DFT results

- the fourth transition state in the aqueous cleavage of the Si-N bond of Si(NH2)F2-NHSiH3 (a cluster model of silicon nitride) by HF with HCl, 3 further explicit waters, etchant at 1 mol/L, its parts already together, associative path; at this point: Si-N breaks and H transfer: ωB97M-V/SMD//B3LYP-D4 Si-N Wiberg bond order (bond to the leaving group) 0.05, intrinsic atomic orbital charge on the central Si 2.01 e, intrinsic atomic orbital charge on the leaving N -1.02 e
- 2nd intermediate of H₃O⁺-mediated acid hydrolysis of the Si–N bond of Si(NHSiH₃)(OH)₂–NHSiH₃ (cluster model, silicon nitride) in aqueous solution, 3 further explicit waters, etchant at 1 mol/L, associative path; at this point: adduct: ωB97M-V/SMD//B3LYP-D4 Si-N Wiberg bond order (bond to the leaving group) 0.40, intrinsic atomic orbital charge on the leaving N -0.93 e
- intermediate along the aqueous pathway breaking the Si–N bond of the Si3N4 model cluster Si(NH₂)₃-NH₂ with HF, 4 further explicit waters, etchant at 1 mol/L, associative path; at this point: adduct: ωB97M-V/SMD//B3LYP-D4 Si-N Wiberg bond order (bond to the leaving group) 0.41, intrinsic atomic orbital charge on the central Si 1.78 e, intrinsic atomic orbital charge on the leaving N -0.78 e, Si-F Wiberg bond order (new bond) 0.48
- second transition state for cleavage of the Si-N bond in the silicon nitride cluster model Si(NH₂)₃-NH₂ by aqueous OH⁻, 6 further explicit waters, etchant at 1 mol/L, associative path; at this point: H transfer: ωB97M-V/SMD//B3LYP-D4 Si-N Wiberg bond order (bond to the leaving group) 0.73, intrinsic atomic orbital charge on the central Si 1.69 e, intrinsic atomic orbital charge on the leaving N -1.01 e